crystal & system & functional & remark & excess stress per surface in the direction of the 5.27 Å cell edge (positive values tensile) [N/m] & surface excess stress per side of the slab, at right angles to the 5.27 Å cell axis (negative if compressive) [N/m] & excess shear stress per face along the 5.27 Å cell edge (absolute value) [N/m] \\
\hline
Pca2_1 ZrO$_{2}$ (011) slab in vacuum (8 cation layers) & polar axis c, with 1 × (O replaced by NH) on each face per 38 Å² cell & r²SCAN+rVV10 & not checked against measurements; includes the effect of the field from its faces' net charge; it may have no barrier to the lower form; only metastable & -1.83 & 2.42 & 2.05 \\